Calculated properties

Calculations on La2O2Te (I4/mmm) (temperature: 300, carriers: holes, doping: 19) with DFT-r2SCAN yield an electronic permittivity, as AMSET was given it of 6.2, a static permittivity, as AMSET was given it of 21.4, a polar phonon's effective energy of 33 meV and a longitudinal modulus, as AMSET was given it of 120 GPa.
With perturbation theory (r2SCAN), we obtain for KNa2BN2 (I4/mmm) an electronic permittivity, as AMSET was given it of 3.0.
With perturbation theory (r2SCAN), we obtain for ZnBe2S3 (Imm2) (temperature: 300, bands: hse06, carriers: holes, doping: 19) an electronic permittivity, as AMSET was given it of 5.1.
Calculations on 2H-LiNbS2 (temperature: 300, bands: hse06, carriers: holes, doping: 19) with perturbation theory (r2SCAN) yield an electronic permittivity, as AMSET was given it of 11.6.
Calculations on BaMg2Bi2 (P-3m1) (temperature: 300, bands: hse06, carriers: electrons, doping: 19) with perturbation theory (r2SCAN) yield an electronic permittivity, as AMSET was given it of 10.5.
With perturbation theory (r2SCAN), we obtain for ZrSe2S (P21/m) (temperature: 300, bands: hse06, carriers: electrons, doping: 19) an electronic permittivity, as AMSET was given it of 9.1.
Calculations on BaMg2Sb2 (P-3m1) (temperature: 600, carriers: holes, doping: 19) with DFT-r2SCAN yield an electronic permittivity, as AMSET was given it of 8.8.
Calculations on ZnGa2P4 (P21) (temperature: 300, bands: hse06, carriers: holes, doping: 19) with perturbation theory (r2SCAN) yield an electronic permittivity, as AMSET was given it of 9.4.